Calculated properties

r²SCAN+rVV10 predicts that the reaction O-[C6H15Si]* + MoCl5 → O-MoCl4* + [C6H15Si]Cl at a full inhibitor layer of butyl(dimethylamino)dimethylsilane (bound by SiMe2(nBu)(NMe2) + H* → SiC6H15* + C2H7N; 2.1 per nm²) on a-SiO2 with a surface OH coverage of 4.1 per nm² (1.45 nm² surface unit cell) (remark: an unconfirmed saddle; one patch of a glass that a learned potential made; the slab has a lower form) has a length of the reacting Si–Cl bond in the transition-state structure of 2.57 Å, a length of the reacting Mo–O bond in the transition-state structure of 2.22 Å, a length of the reacting Si–O bond in the transition-state structure of 2.11 Å and a length of the reacting Mo–Cl bond in the transition-state structure of 2.37 Å.